Calculated properties

In3Al3P5Sb in P3m1 / MACE-MPA-0 (machine-learned potential) (remark: without LO-TO splitting) / top zone-centre optical mode: 420 cm^-1